DFT results

[r2SCAN] orthorhombic HfSnO4 (Cmmm), at 7.5 GPa: lattice parameter a = 6.682 Å, unit cell dimension b = 6.735 Å, lattice constant c = 3.176 Å, volumetric mass density = 8.392 g/cc, average nearest-neighbor distance = 2.045 Å, min. O–1NN distance = 2.035 Å
[r²SCAN+rVV10] monoclinic Sn2S3 (C2/m): lattice parameter a = 6.661 Å, unit cell dimension b = 3.845 Å, lattice constant c = 9.286 Å, volumetric mass density = 4.797 g/cc, average nearest-neighbor distance = 2.644 Å, lattice parameter β (conventional cell) = 103.8 degrees; vs observed: Sn2S3 (ottemannite, Pnma): density 4.87 g/cm³ (synthetic)